Formula; System; Theory; Remark; Result
amorphous In-Ga-Zn oxide (In:Ga:Zn = 5:1:3); O atom (bonded to 3 In and 1 Zn at 1.91 to 2.38 Å), defect-free, quenched sample 5; LAK on r2SCAN geometries; "such values missed their lab check; a learned potential made the glass"; quadrupole coupling C_Q of ¹⁷O 1.65 MHz
amorphous In-Zn oxide (In:Zn = 1:1); "O atom (bonded to 3 In and 1 Zn; 3.65 Å from the defect) at an O vacancy holding one H (charge +1; as H on metal; the missing O was bonded to 1 In and 3 Zn; nearest metals Zn at 2.0 Å, In at 2.2 Å, Zn at 2.3 Å, In at 3.0 Å and Zn at 3.1 Å)"; LAK on r2SCAN geometries; "such values missed their lab check; a learned potential made the glass; includes a lasting rearrangement of the glass"; quadrupole coupling C_Q of ¹⁷O 2.34 MHz
amorphous In-Zn oxide (In:Zn = 1:2); "O atom (bonded to 2 In and 2 Zn; 3.28 Å from the defect) at an O vacancy holding one H (charge -1; as H on metal; the missing O was bonded to 2 In and 2 Zn; nearest metals In at 1.9 Å, Zn at 2.1 Å, Zn at 2.1 Å, In at 2.2 Å and Zn at 3.5 Å)"; LAK on r2SCAN geometries; "such values missed their lab check; a learned potential made the glass; it may ionize in a larger cell; metals trap two of the electrons, and in HSE06 such forms are almost never as stable as charge +1; the sign means little, as η is near 1"; quadrupole coupling C_Q of ¹⁷O 2.27 MHz
amorphous In-Ga-Zn oxide (In:Ga:Zn = 4:1:1); "O atom (bonded to 4 In; to 3 In without the defect; 3.32 Å from the defect) at an O vacancy holding one H (charge -1; as H on metal; the missing O was bonded to 4 In; nearest metals In at 1.6 Å, In at 2.0 Å, In at 2.3 Å, In at 2.7 Å and In at 3.8 Å)"; LAK on r2SCAN geometries; "such values missed their lab check; a learned potential made the glass; it may ionize in a larger cell; metals trap two of the electrons, and in HSE06 such forms are almost never as stable as charge +1"; quadrupole coupling C_Q of ¹⁷O 2.36 MHz
amorphous In-Ga-Zn oxide (In:Ga:Zn = 2:1:3); "O atom (neighbours Zn at 1.98 Å (which has 4 O), In at 2.05 Å (4 O), In at 2.22 Å (6 O); 2.28 Å from the defect) at an O vacancy (charge +2; the missing O was bonded to 3 In and 1 Zn; nearest metals Zn at 2.1 Å, In at 2.2 Å, In at 2.4 Å, In at 2.6 Å and In at 3.5 Å)"; LAK on r2SCAN geometries; "such values missed their lab check; a learned potential made the glass; includes a lasting rearrangement of the glass"; "quadrupole coupling C_Q of ¹⁷O 2.96 MHz; field-gradient asymmetry η 0.42"
amorphous oxide of In and Ga in the atomic ratio 1:1; O atom (bonded to 1 In and 2 Ga at 1.83 to 2.09 Å), defect-free, quenched sample 8; r2SCAN with semicore states; "such values missed their lab check; a learned potential made the glass"; quadrupole coupling C_Q of ¹⁷O 5.75 MHz
amorphous oxide of In and Ga in the atomic ratio 1:5; "O atom (bonded to 1 In and 2 Ga; 3.26 Å from the defect) at an O vacancy holding two H (charge +2; as one H on metal and a hydroxyl; the missing O was bonded to 1 In and 2 Ga; nearest metals Ga at 1.8 Å, Ga at 1.9 Å, In at 2.5 Å, Ga at 3.2 Å and Ga at 3.6 Å)"; HSE06 on r2SCAN geometries; "such values missed their lab check; a learned potential made the glass; the sign means little, as η is near 1"; quadrupole coupling C_Q of ¹⁷O 4.26 MHz
amorphous oxide of In and Zn in the atomic ratio 5:1; "O atom (bonded to 4 In; 3.67 Å from the defect) at interstitial H (charge -1; as a hydroxyl; nearest metals In at 2.4 Å, In at 2.7 Å, In at 2.8 Å, In at 2.8 Å and Zn at 3.2 Å)"; r²SCAN; "such values missed their lab check; a learned potential made the glass; it may ionize in a larger cell; metals trap two of the electrons, and in HSE06 such forms are almost never as stable as charge +1; includes a lasting rearrangement of the glass"; "quadrupole coupling C_Q of ¹⁷O 4.00 MHz; field-gradient asymmetry η 0.55"
amorphous oxide of In and Ga in the atomic ratio 2:1; O atom (bonded to 2 In and 1 Ga at 1.81 to 2.14 Å), defect-free, quenched sample 7; LAK on r2SCAN geometries; "such values missed their lab check; a learned potential made the glass"; quadrupole coupling C_Q of ¹⁷O 5.27 MHz
amorphous oxide of Ga and Zn in the atomic ratio 1:5; "O atom (bonded to 4 Zn; 3.04 Å from the defect) at interstitial H (charge -1; as H on metal; nearest metals Zn at 1.6 Å, Zn at 1.7 Å, Zn at 2.4 Å, Zn at 2.4 Å and Zn at 3.0 Å)"; r²SCAN; "such values missed their lab check; a learned potential made the glass; usually not the lowest form at this charge"; "quadrupole coupling C_Q of ¹⁷O -3.13 MHz; field-gradient asymmetry η 0.35"
amorphous oxide of In and Zn in the atomic ratio 2:1; "O atom (bonded to 3 In; 2.91 Å from the defect) at interstitial H (charge -1; as H on metal; nearest metals Zn at 1.7 Å, In at 1.9 Å, In at 2.7 Å, In at 3.1 Å and In at 3.2 Å)"; r²SCAN; "such values missed their lab check; a learned potential made the glass; usually not the lowest form at this charge"; "quadrupole coupling C_Q of ¹⁷O 4.24 MHz; field-gradient asymmetry η 0.59"
amorphous oxide of In and Ga in the atomic ratio 3:1; "O atom (bonded to 3 In; 3.54 Å from the defect) at an O vacancy holding one H (charge -1; as H on metal; the missing O was bonded to 3 In and 1 Ga; nearest metals Ga at 1.7 Å, In at 1.9 Å, In at 2.4 Å, In at 2.5 Å and In at 3.6 Å)"; r²SCAN; "such values missed their lab check; a learned potential made the glass; it may ionize in a larger cell; metals trap two of the electrons, and in HSE06 such forms are almost never as stable as charge +1"; "quadrupole coupling C_Q of ¹⁷O 5.61 MHz; field-gradient asymmetry η 0.53"